| Compound | Space group | Functional | Result |
|---|---|---|---|
| Cs2CeI5Br | Cm | DFT-r2SCAN | avg. NN distance (Br) 2.764 Å; avg. NN distance (I) 3.026 Å |
| monoclinic BaHBrCl | Pm | DFT-r2SCAN | avg. NN distance (Br) 3.044 Å; avg. NN distance (Cl) 3.004 Å |
| orthorhombic OsO2BrCl | Fmm2 | r²SCAN+D3(BJ) | avg. NN distance (Br) 2.490 Å |
| monoclinic BaHBr2 | P2/m | DFT-r2SCAN | avg. NN distance (Br) 3.105 Å |
| Cs2MgBrCl3 | Immm | DFT-HSE06 | avg. NN distance (Br) 2.698 Å |
| orthorhombic Cs2GeF2Br3Cl | Fmm2 | DFT-HSE06 | avg. NN distance (Br) 2.485 Å |
| Tl2HfCl4IBr | Cm | DFT-PBEsol | avg. NN distance (Br) 2.599 Å; avg. NN distance (I) 2.879 Å |
| triclinic AuK2I2Br3 | P1 | DFT-HSE06 | avg. NN distance (Br) 2.505 Å |